Calculated properties

[DFT-r2SCAN] LiAuF₆ (R-3): ⟨V_Bader⟩(Li) = 3.0 Å3, ⟨V_Bader⟩(Au) = 11.2 Å3, ⟨V_Bader⟩(F) = 13.8 Å3
[r2SCAN+rVV10 shifted to the HSE06 gap] TlSrI₃ (Cmcm): n(0) = 2.08, high-frequency dielectric constant ε∞ = 4.32, n(589 nm) = 2.16, optical birefringence (λ → ∞) = 0.051, birefringence (λ = 589 nm) = 0.059, Vd = 18
[r2SCAN+rVV10] C₃H₅KO₄ (P2₁/c): atomic volume = 9.7 Å³/atom
[DFT-r2SCAN] K₆H₃ClF₂ (C2/m): b-axis hole effective mass = 4.1 m0, hole mass 20° off [101] = 14 m0
[r2SCAN shifted to the HSE06 gap] Ca3BCNCl2 (Pnma): n(0) = 2.02, high-frequency dielectric constant ε∞ = 4.07, n(589 nm) = 2.10, optical birefringence (λ → ∞) = 0.186, birefringence (λ = 589 nm) = 0.243, Vd = 15
[DFT-r2SCAN] LaCo2GeN (Cmcm): ΔHf = -0.63 eV/atom
[DFT-r2SCAN] LaY₂N₃ (C2/m): conduction-band density-of-states effective mass = 0.53 m0, effective conduction band density of states (300 K) = 9.7e+18 per cm³, energy difference between the first and second conduction bands = 1.23 eV, effective mass (holes) = 0.61 m0, DOS effective mass m*_DOS (holes) = 1.6 m0, effective valence band density of states (300 K) = 5.1e+19 per cm³
[DFT-HSE06] Ba₃Mn₂ZrO₉ (P6₃/mmc): calculated Eg = 3.89 eV
[r2SCAN+rVV10] Ca₇SeCl₁₂ (R-3): mean Bader charge on calcium atoms = 1.59 e, mean Bader charge on selenium atoms = -1.45 e, mean Bader charge on chlorine atoms = -0.80 e
[DFT-r2SCAN] Sr7La (Fm-3m): shear modulus = 8.2 GPa, modulus of elasticity in tension = 20.4 GPa, transverse contraction ratio = 0.25, theoretical density = 2.86 g/cm3, bulk modulus = 13.5 GPa, universal elastic anisotropy index = 2.7
[r2SCAN+U+rVV10] KMgTiCl₆ (C2/c): effective mass of electrons = 18.00 m0
[r2SCAN+rVV10] PbPdPaSe₃ (P2₁/m): principal EFG component Vzz at the Pb site = -17.2 ×10²¹ V/m², Pb-site field-gradient asymmetry parameter = 0.67
[DFT-r2SCAN] BaCaGa₃ (Cmcm): shortest Ga–Ga distance = 2.51 angstrom, Ca–Ga nearest-neighbor distance = 3.19 angstrom, Ba–Ga nearest-neighbor distance = 3.53 angstrom
[r2SCAN+U] Sr2La2CuMnO8 (Pmmm): La 5d electron count per atom (filled states) = 1.2, occupied La 5d band center relative to the Fermi level = -3.75 eV, La 4f electron count per atom (filled states) = 0.2, occupied La 4f band center relative to the Fermi level = -2.96 eV, Cu 3d electron count per atom (filled states) = 9.0, occupied Cu 3d band center relative to the Fermi level = -5.06 eV
[r2SCAN+rVV10 shifted to the HSE06 gap] C₆H₂₁Cl₃N₂ (P2₁): n(0) = 1.58, high-frequency dielectric constant ε∞ = 2.51, n(589 nm) = 1.60, optical birefringence (λ → ∞) = 0.058, birefringence (λ = 589 nm) = 0.062, Vd = 57
[r2SCAN+rVV10 shifted to the HSE06 gap] Cs₂AmCl₄ (I4/mmm): n(0) = 1.73, high-frequency dielectric constant ε∞ = 2.98, n(589 nm) = 1.90, optical birefringence (λ → ∞) = 0.061, birefringence (λ = 589 nm) = 0.233, direct absorption onset at α = 1 μm⁻¹ = 2.05 eV